First-principles data

Task: estimate the ωB97M-V/C-PCM//B3LYP-D4 result for the aqueous cleavage of the Si-Si bond of SiH(OSiH3)(SiH3)-SiH3 (a cluster model of silicon's native oxide) by water (helped by NH3) (explicit solvation by 3 further H2O, 1 mol dm⁻³ etchant, by an associative mechanism) (remark: this method missed its lab check; the change with temperature is unreliable).
Answer: log10 of the per-bond transition state theory rate in s⁻¹ at 80 °C in 1 M etchant 2.2

Task: estimate the LC-ωPBE-D3(BJ)/SMD//B3LYP-D4 result for hydrolysis of the In–P bond in the InP cluster model In(OH)$_{2}$(H$_{2}$O)-PH$_{2}$ by H2O in aqueous solution (no further explicit waters, etchant at 1 mol/L, hydrolysis) (remark: this method missed its lab check; the change with temperature is unreliable; the metal has fewer neighbors than in many solids, so may react far more easily than its film; the metal may hold too few waters; ωB97M-V's barriers on metals are below measured ones).
Answer: log10 of the per-bond transition state theory rate in s⁻¹ at 80 °C in pure H2O -1.9 and log10 of the per-bond transition state theory rate in s⁻¹ at 160 °C in pure H2O -0.2

Task: estimate the LC-ωPBE-D3(BJ)/SMD//B3LYP-D4 result for the aqueous cleavage of the Si-Ge bond of SiH2-Ge on an edge of a ten-atom cage cut from silicon and capped with H, as on a (100) face, with Si elsewhere (a cluster model of SiGe) by HF (explicit solvation by 3 further H2O, 1 mol dm⁻³ etchant, by an associative mechanism) (remark: this method missed its lab check; the change with temperature is unreliable; rough, as its top isn't a saddle; ωB97M-V's barriers for Ge and SiGe are far above those from measured etch rates).
Answer: log10 of the per-bond transition state theory rate in s⁻¹ at 80 °C in 1 M etchant -6.6

Q: What does ωB97M-V/SMD//B3LYP-D4 give for H$_{3}$PO$_{4}$-assisted hydrolysis of the Si–O bond in the SiO$_{2}$ cluster model Si(OH)$_{3}$-OSiH$_{3}$ in aqueous solution (explicit solvation by 3 further H2O, 1 mol dm⁻³ etchant, by an associative mechanism) (remark: this method missed its lab check)?
A: The log10 of the per-bond transition state theory rate in s⁻¹ at 25 °C in 1 M etchant is -1.7 and the decimal logarithm of the second-order Eyring rate coefficient per bond in dm³ mol⁻¹ s⁻¹ at 25 °C and infinite dilution is -1.7.

Q: What does r²SCAN-D4/SMD//B3LYP-D4 give for Ge–Ge bond cleavage in GeH(GeH$_{3}$)$_{2}$-GeH$_{3}$ (Ge cluster model) by H2O, assisted by NH$_{3}$, in aqueous solution (adduct-free direct pathway, 1 M etchant, 3 added explicit waters) (remark: this method missed its lab check; the change with temperature is unreliable; ωB97M-V's barriers for Ge and SiGe are far above those from measured etch rates)?
A: The log10 of the per-bond transition state theory rate in s⁻¹ at 80 °C in 1 M etchant is -7.5.

Task: estimate the r²SCAN-D4/SMD//B3LYP-D4 result for the aqueous cleavage of the Si-N bond of Si(OH)3-NHSiH3 (a cluster model of silicon nitride) by acid hydrolysis with H3O⁺ (6 further explicit waters, etchant at 1 mol/L, associative path) (remark: this method missed its lab check; the change with temperature is unreliable; ωB97M-V's Si-N barriers are far below those from measured etch rates).
Answer: log10 of the per-bond transition state theory rate in s⁻¹ at 80 °C in 1 M etchant 6.0 and log10 of the per-bond transition state theory rate in s⁻¹ at 160 °C in 1 M etchant 5.3

Q: What does ωB97M-V/C-PCM//B3LYP-D4 give for the aqueous reaction of the HF$_{2}$⁻ ion with WO$_{2}$(OH)-NHWO$_{2}$OH (a model cluster for the oxidised surface of tungsten nitride) that breaks the W–N bond (plus 3 explicit H2O, etchant conc. 1 M, route beginning with attachment of the incoming group to the metal) (remark: this method missed its lab check; the change with temperature is unreliable; the metal has fewer neighbors than in many solids, so may react far more easily than its film; the metal may hold too few waters; ωB97M-V's barriers on metals are below measured ones; forms with a further bridge, which can be much lower, were left out)?
A: The log10 of the per-bond transition state theory rate in s⁻¹ at 80 °C in 1 M etchant is 7.6.

Task: estimate the LC-ωPBE-D3(BJ)/SMD//B3LYP-D4 result for the acid-assisted hydrolytic rupture of the Si–Br bond in Si(SiH$_{3}$)$_{3}$–Br (a cluster mimicking halogen-etched silicon) by the H$_{3}$O⁺ ion in aqueous media (explicit solvation by 2 further H2O, 1 mol dm⁻³ etchant, by an associative mechanism) (remark: this method missed its lab check; the change with temperature is unreliable; rough, as its top isn't a saddle; probably too high, as the hydronium must stay beside the bond).
Answer: log10 of the per-bond transition state theory rate in s⁻¹ at 80 °C in 1 M etchant -0.2 and log10 of the per-bond transition state theory rate in s⁻¹ at 160 °C in 1 M etchant 0.7

Q: What does ωB97M-V/C-PCM//B3LYP-D4 give for the aqueous cleavage of the Si-O bond of Si(OH)2F-OH by HF2⁻ with NH4⁺ (1 M pre-complexed etchant, +3 explicit H2O, associative route) (remark: this method missed its lab check; the change with temperature is unreliable)?
A: The common logarithm of the transition-state theory (TST) rate per bond per second with 1 molar pre-associated etchant at 80 °C is 6.9.

Task: estimate the LC-ωPBE-D3(BJ)/SMD//B3LYP-D4 result for HF-mediated In–As bond scission in the InAs model cluster In(OH)$_{2}$(H$_{2}$O)-AsH$_{2}$ in water (no explicit water beyond the model, etchant concentration 1 mol·L⁻¹, initial binding of the new group at the metal) (remark: this method missed its lab check; the change with temperature is unreliable; the metal has fewer neighbors than in many solids, so may react far more easily than its film; the metal may hold too few waters; ωB97M-V's barriers on metals are below measured ones).
Answer: log10 of the per-bond transition state theory rate in s⁻¹ at 80 °C in 1 M etchant -2.0

Q: What does ωB97M-V/SMD//B3LYP-D4 give for the aqueous cleavage of the Si-H bond of Si(OSiH3)3-H (a cluster model of silicon's native oxide) by water (helped by ethylenediamine) (explicit solvation by 3 further H2O, 1 mol dm⁻³ etchant, by an associative mechanism) (remark: this method missed its lab check; the change with temperature is unreliable)?
A: The log10 of the per-bond transition state theory rate in s⁻¹ at 80 °C in 1 M etchant is 2.0.

Q: What does ωB97M-V/C-PCM//B3LYP-D4 give for the aqueous cleavage of the Si-Si bond of SiF2-Si on an edge of a ten-atom cage cut from silicon and capped with H, as on a (100) face (a cluster model of silicon) by F⁻ (3 further explicit waters, etchant at 1 mol/L, associative path) (remark: this method missed its lab check)?
A: The log10 of the per-bond transition state theory rate in s⁻¹ at 25 °C in 1 M etchant is 6.1.

Q: What does ωB97M-V/C-PCM//B3LYP-D4 give for the cleavage of the In–O bond of the indium silicate cluster model In(OH)$_{2}$(H$_{2}$O)-OSi(OH)$_{3}$ by HF$_{2}$⁻ in water (plus 3 explicit H2O, etchant conc. 1 M, route beginning with attachment of the incoming group to the metal) (remark: this method missed its lab check; the change with temperature is unreliable; the metal has fewer neighbors than in many solids, so may react far more easily than its film; the metal may hold too few waters; ωB97M-V's barriers on metals are below measured ones; forms with a further bridge, which can be much lower, were left out)?
A: The log10 of the per-bond transition state theory rate in s⁻¹ at 80 °C in 1 M etchant is 8.1.

Q: What does LC-ωPBE-D3(BJ)/SMD//B3LYP-D4 give for HCl-mediated Ga–O bond scission in the Ga$_{2}$O$_{3}$ model cluster GaCl$_{2}$(H$_{2}$O)-OGa(OH)$_{2}$(H$_{2}$O) in water (explicit solvation by 3 extra waters, 1 molar etchant in preassociated form, bond from metal to entering group formed first) (remark: this method missed its lab check; the change with temperature is unreliable; the metal has fewer neighbors than in many solids, so may react far more easily than its film; the metal may hold too few waters; ωB97M-V's barriers on metals are below measured ones; forms with a further bridge, which can be much lower, were left out)?
A: The common logarithm of the transition-state theory (TST) rate per bond per second with 1 molar pre-associated etchant at 80 °C is 6.9.

Task: estimate the r²SCAN-D4/SMD//B3LYP-D4 result for aqueous-phase oxidation of the Ge-Ge bond of Ge(OH)$_{3}$-GeH$_{3}$ (Ge cluster model) by H$_{2}$O$_{2}$ + HCl (microsolvated by 3 additional waters, 1 M etchant with its components preassociated, oxidation via a stepwise route) (remark: this method missed its lab check; the change with temperature is unreliable; a lower path may exist; ωB97M-V's barriers for Ge and SiGe are far above those from measured etch rates).
Answer: common logarithm of the transition-state theory (TST) rate per bond per second with 1 molar pre-associated etchant at 80 °C -0.1

Task: estimate the PBE0-D3(BJ)/SMD//B3LYP-D4 result for the reaction of Si(OH)F$_{2}$-OH with the H$_{2}$PO$_{4}$⁻ ion in water that breaks the Si-O bond (explicit solvation by 3 further H2O, 1 mol dm⁻³ etchant, by an associative mechanism) (remark: this method missed its lab check; the change with temperature is unreliable).
Answer: log10 of the per-bond transition state theory rate in s⁻¹ at 80 °C in 1 M etchant 5.8 and log10 of the per-bond transition state theory rate in s⁻¹ at 160 °C in 1 M etchant 6.4

Q: What does DLPNO-CCSD(T)/CBS//B3LYP-D4 plus ωB97M-V/SMD solvation give for the aqueous oxidation of the Si-Si bond of SiF3-SiH2F (a cluster model of silicon) by H2O2 (3 further explicit waters, etchant at 1 mol/L, multistep oxidation) (remark: this method missed its lab check; the change with temperature is unreliable)?
A: The log10 of the per-bond transition state theory rate in s⁻¹ at 80 °C in 1 M etchant is 4.7.

Task: estimate the r²SCAN-D4/SMD//B3LYP-D4 result for the Si–Ge bond-breaking reaction in the etching of SiGe by aqueous HF$_{2}$⁻ with NH$_{4}$⁺, modeled by the Si(GeH$_{3}$)$_{3}$-GeH$_{3}$ cluster (direct mechanism with no adduct intermediate, 3 additional explicit waters, preformed etchant complex at 1 mol/L) (remark: this method missed its lab check; the change with temperature is unreliable; ωB97M-V's barriers for Ge and SiGe are far above those from measured etch rates).
Answer: common logarithm of the transition-state theory (TST) rate per bond per second with 1 molar pre-associated etchant at 80 °C -5.6

Task: estimate the PBE0-D3(BJ)/SMD//B3LYP-D4 result for the aqueous cleavage of the Al-N bond of AlCl2(H2O)-NH2 (a cluster model of AlN) by acid hydrolysis with H3O⁺ (3 further explicit waters, etchant at 1 mol/L, hydrolysis) (remark: this method missed its lab check; the change with temperature is unreliable; the metal has fewer neighbors than in many solids, so may react far more easily than its film; the metal may hold too few waters; ωB97M-V's barriers on metals are below measured ones).
Answer: log10 of the per-bond transition state theory rate in s⁻¹ at 80 °C in 1 M etchant 4.4 and log10 of the per-bond transition state theory rate in s⁻¹ at 160 °C in 1 M etchant 4.3

Q: What does ωB97M-V/C-PCM//B3LYP-D4 give for the aqueous-phase H$_{3}$PO$_{4}$ attack that cleaves the Sn–O bond of the Sn-silicate model cluster SnF$_{3}$-OSi(OH)$_{3}$ (plus 3 explicit H2O, etchant conc. 1 M, route beginning with attachment of the incoming group to the metal) (remark: this method missed its lab check; the change with temperature is unreliable; the metal has fewer neighbors than in many solids, so may react far more easily than its film; the metal may hold too few waters; ωB97M-V's barriers on metals are below measured ones; forms with a further bridge, which can be much lower, were left out)?
A: The log10 of the per-bond transition state theory rate in s⁻¹ at 80 °C in 1 M etchant is 4.0 and the log10 of the per-bond transition state theory rate in s⁻¹ at 160 °C in 1 M etchant is 5.5.

Q: What does ωB97M-V/C-PCM//B3LYP-D4 give for cleavage of Ge–O in Ge(GeH$_{3}$)$_{2}$(OH)–OGeH$_{3}$ by HCl (aq.), native Ge oxide cluster model (1 M pre-complexed etchant, +3 explicit H2O, associative route) (remark: this method missed its lab check; the change with temperature is unreliable)?
A: The common logarithm of the transition-state theory (TST) rate per bond per second with 1 molar pre-associated etchant at 80 °C is 9.6.

Q: What does PBE0-D3(BJ)/SMD//B3LYP-D4 give for the aqueous-phase reaction of HF plus H$_{3}$PO$_{4}$ with the low-k SiCOH model cluster Si(CH$_{3}$)(OH)$_{2}$–OSi(OH)$_{3}$ that breaks the Si–O bond (1 M pre-complexed etchant, +3 explicit H2O, associative route) (remark: this method missed its lab check; the change with temperature is unreliable)?
A: The common logarithm of the transition-state theory (TST) rate per bond per second with 1 molar pre-associated etchant at 80 °C is 2.0 and the common logarithm of the transition-state theory (TST) rate per bond per second with 1 molar pre-associated etchant at 160 °C is 1.6.

Q: What does PBE0-D3(BJ)/SMD//B3LYP-D4 give for the aqueous-phase F⁻ + Si(OH)$_{3}$-Si(OH)$_{3}$ step cleaving the Si-Si bond (cluster representation of silicon) (explicit solvation by 3 further H2O, 1 mol dm⁻³ etchant, by an associative mechanism) (remark: this method missed its lab check; the change with temperature is unreliable)?
A: The log10 of the per-bond transition state theory rate in s⁻¹ at 80 °C in 1 M etchant is 0.4.

Task: estimate the LC-ωPBE-D3(BJ)/SMD//B3LYP-D4 result for Si-H bond breaking by aqueous OH⁻ etchant on silicon (SiH(SiH$_{3}$)(OH)-H cluster model) (explicit solvation by 3 further H2O, 1 mol dm⁻³ etchant, by an associative mechanism) (remark: this method missed its lab check; the change with temperature is unreliable).
Answer: log10 of the per-bond transition state theory rate in s⁻¹ at 80 °C in 1 M etchant 4.2

Task: estimate the PBE0-D3(BJ)/SMD//B3LYP-D4 result for the aqueous cleavage of the Si-H bond of SiH-H on an edge of a ten-atom cage cut from silicon and capped with H, as on a (100) face (a cluster model of silicon) by water (helped by H3PO4) (adduct-free direct pathway, 1 M etchant, 3 added explicit waters) (remark: this method missed its lab check; the change with temperature is unreliable).
Answer: log10 of the per-bond transition state theory rate in s⁻¹ at 80 °C in 1 M etchant -8.3 and log10 of the per-bond transition state theory rate in s⁻¹ at 160 °C in 1 M etchant -6.3

Q: What does ωB97M-V/SMD//B3LYP-D4 give for the splitting of the silicon model compound SiH$_{2}$F-SiH$_{3}$ at the Si-Si bond by the F⁻ anion in water (explicit solvation by 3 further H2O, 1 mol dm⁻³ etchant, by an associative mechanism) (remark: this method missed its lab check; rough, as its top isn't a saddle)?
A: The log10 of the per-bond transition state theory rate in s⁻¹ at 25 °C in 1 M etchant is 2.6 and the decimal logarithm of the second-order Eyring rate coefficient per bond in dm³ mol⁻¹ s⁻¹ at 25 °C and infinite dilution is 3.0.

Q: What does ωB97M-V/C-PCM//B3LYP-D4 give for the aqueous cleavage of the Si-C bond of Si(OH)3-CH3 (a cluster model of a low-k organosilicate) by water (6 further explicit waters, in pure water, dissociative path) (remark: this method missed its lab check; the change with temperature is unreliable)?
A: The log10 of the per-bond transition state theory rate in s⁻¹ at 80 °C in pure H2O is -18.4 and the log10 of the per-bond transition state theory rate in s⁻¹ at 160 °C in pure H2O is -14.4.

Q: What does ωB97M-V/C-PCM//B3LYP-D4 give for Si–Si bond scission by aqueous OH⁻ in Si(OH)$_{3}$-Si(GeH$_{3}$)$_{3}$ (SiGe cluster model) (explicit solvation by 3 further H2O, 1 mol dm⁻³ etchant, by an associative mechanism) (remark: this method missed its lab check; the change with temperature is unreliable)?
A: The log10 of the per-bond transition state theory rate in s⁻¹ at 80 °C in 1 M etchant is 5.1.

Task: estimate the ωB97M-V/C-PCM//B3LYP-D4 result for the aqueous cleavage of the Ti-O bond of Ti(OH)3-OTi(OH)3 (a cluster model of TiO2) by HF (no further explicit waters, etchant at 1 mol/L, a path on which the metal first binds the new group) (remark: this method missed its lab check; the change with temperature is unreliable; the metal has fewer neighbors than in many solids, so may react far more easily than its film; the metal may hold too few waters; ωB97M-V's barriers on metals are below measured ones; forms with a further bridge, which can be much lower, were left out).
Answer: log10 of the per-bond transition state theory rate in s⁻¹ at 80 °C in 1 M etchant 0.0

Q: What does r²SCAN-D4/SMD//B3LYP-D4 give for the aqueous-phase oxidation of Ge(OH)$_{3}$-SiH$_{3}$ (a cluster representing SiGe) at the Ge-Si bond by the HO$_{2}$⁻ ion (microsolvated by 3 additional H2O, c(etchant) = 1 mol/L, oxidation in multiple steps) (remark: this method missed its lab check; the change with temperature is unreliable; another saddle is lower in this method; ωB97M-V's barriers for Ge and SiGe are far above those from measured etch rates)?
A: The log10 of the per-bond transition state theory rate in s⁻¹ at 80 °C in 1 M etchant is 5.8.

Q: What does r²SCAN-D4/SMD//B3LYP-D4 give for the acidic hydrolysis of the Si-Si bond of Si(SiH$_{3}$)$_{3}$-SiH$_{3}$ (Si cluster model) by H$_{3}$O⁺(aq) (with 3 extra water molecules treated explicitly, 1 mol L⁻¹ etchant, via a dissociative pathway) (remark: this method missed its lab check; the change with temperature is unreliable; probably too high, as the hydronium must stay beside the bond)?
A: The log10 of the per-bond transition state theory rate in s⁻¹ at 80 °C in 1 M etchant is -18.4 and the log10 of the per-bond transition state theory rate in s⁻¹ at 160 °C in 1 M etchant is -14.2.

Q: What does r²SCAN-D4/SMD//B3LYP-D4 give for Si(OSiH$_{3}$)$_{2}$(SiH$_{3}$)-H + H2O (aq, NH$_{3}$-assisted), Si-H bond cleavage (native oxide of Si cluster) (explicit solvation by 3 further H2O, 1 mol dm⁻³ etchant, by an associative mechanism) (remark: this method missed its lab check; the change with temperature is unreliable)?
A: The log10 of the per-bond transition state theory rate in s⁻¹ at 80 °C in 1 M etchant is 5.0.